DFT results

CoNiAuAgSn4 (Cm) by BEEF-vdW => electronic density of states near the Fermi level (within about 0.4 eV) 0.629 states/eV per atom